Ti8Mo2Ir (space group C2/m) / r²SCAN / quadrupole coupling size (Ir) 110 MHz / highest NQR line (Ir) 56.5 MHz
RbAuNpTe3 (space group Cmcm) / r²SCAN+rVV10 / field gradient Vzz (Au) -5.67 ×10²¹ V/m² / field gradient's asymmetry (Au) 0.10